Computed values

| crystal | symmetry | system | method | remark | result |
|---|---|---|---|---|---|
| ScInN2 | Pmn21 | +2.4% uniaxial strain along [001] | B3PW91 | - | computed minimum direct energy gap 2.821 eV |
| Li3In2 | P-3m1 | - | DFT (PBE) | - | density 4.039 g/cc; mean distance to the closest neighbouring atom 2.786 Å; unit cell dimension a 4.588 Å; cell length c 5.650 Å; mean distance between the Li site and its first-shell neighbors 2.930 Å |
| Y3In5N8 | Cmm2 | -1.2% biaxial strain in the (001) plane | HSE06@PBE | - | computed minimum direct energy gap 2.228 eV |
| Ti3Al5 | Pmmm | -1.5% biaxial strain in the (001) plane | r2SCAN meta-GGA | - | unit cell dimension a 3.843 Å; lattice parameter b 3.960 Å; cell length c 8.152 Å; density 3.729 g/cc; mean distance to the closest neighbouring atom 2.740 Å; minimum first-shell coordination distance d_min of Ti 2.711 Å |
| BaSnTi2O6 | P4mm | - | WC | doubtful | harmonic average of the effective mass of holes over crystal directions 0.694 m_0 |
| rock salt LiCl | - | +2% biaxial strain in the (001) plane | r2SCAN meta-GGA | doubtful | lowest ω_opt(Γ) (< 0 if imaginary) -171.2 1/cm |
| Sr2Cu3InO7 | Pmmm | -1% uniaxial strain along [001] | PET-MAD-S 1.6 (machine-learned potential) | - | E_strained − E_unstrained 0.664 meV atom⁻¹; uniaxial normal stress (compression negative) -1.749 GPa |
| Ni3AgCu2Bi2 | Pmm2 | -2.4% uniaxial strain along [010], other dimensions held | DFT (PBE) | - | N(E) within ~0.2 eV of EF 0.602 states/eV per atom; E_strained − E_unstrained 3.542 meV atom⁻¹; uniaxial normal stress (compression negative) -2.857 GPa |